ErAgOS (space group I-4m2) / DFT (PBE) (remark: doubtful) / electronic density of states near the Fermi level (within about 0.2 eV) 1.407 states/eV per atom
vanadium aluminum oxide (VAl3O6) (space group Pc) / PBE+U / highest spin magnetic moment among all atomic sites 1.900 μB
vanadium tin sulfide (VSnS4) (space group C2/m), +1.6% uniaxial strain along [001] / PBE+D3(BJ) / net spin moment 0.11 μB per atom
Ru-Co-Ni-Al compound Ru2CoNiAl4 (space group Cmmm), -3% biaxial strain in the (001) plane, other dimensions held / DFT-LDA / electronic density of states near the Fermi level (within about 0.2 eV) 0.465 states/eV per atom
hafnium zirconium carbide (HfZr2C3) (space group P-3m1) / DFT-LDA / electronic density of states near the Fermi level (within about 0.2 eV) 0.150 states/eV per atom
ordered Mg0.5Zn0.5O (space group P3m1) / DFT (r2SCAN) / shear modulus (VRH average) 46.34 GPa / Young's modulus E in the Hill approximation 124.9 GPa / elastic stiffness constant C11 207.7 GPa / elastic stiffness constant C12 116.1 GPa / elastic stiffness constant C13 102.0 GPa
GaAlO3 (space group R3c), at 2.5 GPa / rev-vdW-DF2 / hole conductivity effective mass (directional harmonic mean) 1.521 mₑ
Sc2Bi2Te3 (space group R-3m) / DFT-LDA / electronic density of states near the Fermi level (within about 0.2 eV) 1.052 states/eV per atom
W3MoO12 (space group Pmmm) / CHGNet 0.3.0 (machine-learned potential) / lowest optical phonon frequency at Γ (imaginary shown as negative) -200.9 cm⁻¹
β-FeB (space group Pnma), +2% biaxial strain in the (001) plane, other dimensions held / DFT (PBE) (remark: doubtful) / ΔE vs. the undeformed cell 11.79 meV per atom
tantalum iron germanide (TaFeGe) (space group P-62m) / PBE+rVV10L (remark: doubtful: it includes the strain energy of another functional's geometry) / heat of formation -0.28 eV per atom
calcium zinc telluride (CaZnTe2) (space group R-3m) / DFT (PBEsol) / ρ 5.566 g/cm³ / average distance from each atom to its closest neighbor 2.938 angstrom / cell length a 4.208 angstrom / c-axis lattice parameter 21.05 angstrom / ⟨d⟩ from the Ca site to its 6 NNs 3.129 angstrom